DFT results

tetragonal Sc$_2$IrIn$_8$ (space group P4/mmm, tetragonal) was studied in r2SCAN, where its Bader volume averaged over Sc sites equals 13.3 Å3, its Bader volume averaged over Ir sites equals 24.2 Å3 and its Bader volume averaged over In sites equals 24.2 Å3.
Within HSE06, RaP3 (space group C2/m) is found to have a calculated bandgap energy of 1.27 eV.
Within r2SCAN+rVV10, hexagonal FrNpS$_2$ (space group P6$_3$/mmc, hexagonal) is found to have an E_above_hull of 0.0 meV/atom and a calculated density of 6.99 g/cm^3.
Cu₂MgSiTe₃S (space group Cm, No. 8) was studied in r2SCAN+rVV10, where its bulk modulus B$_0$ equals 60 GPa.